Simulation summary

Compound	System	Theory	Remark	Initial-state oxygen 1s core-electron binding energy minus its mean value in the film without defects [eV]	Initial-state chemical shift of the O 1s XPS binding energy from the same atom's defect-free value [eV]
a-InGaZnO$_{4}$ cooled at a rate of 3 × 10¹² K/s	O atom (bonded to 1 In and 3 Zn; 3.65 Å from the defect) at interstitial H (charge +1; as a hydroxyl; nearest metals Ga at 2.5 Å, Zn at 2.7 Å, Zn at 2.7 Å, In at 2.8 Å and Zn at 2.8 Å)	r2SCAN meta-GGA	not checked against measurements; a learned potential made the glass; without the cell's charged background, about 0.2 eV higher per unit of positive charge; with the core hole its sign may differ	-0.35	0.03